Simulation summary

compound & system & theory & remark & energy threshold for recoil-induced ejection (E$_{thr}$) [eV] & threshold recoil energy normalized to the frozen-atom removal energy \\
\hline
Cl-modified Si(100) (13.5 Cl atoms/nm² added to the clean p(2×2) buckled-dimer surface) & recoil ejection of Cl from the surface, kick along the outward normal to the Cl atom, which has 1 Cl-Si bond to the surface and is outermost, 1.18 nm² cell at 0 K & r2SCAN molecular dynamics & this method missed its lab check on differences between elements' cohesive energies & 5.60 & 1.29 \\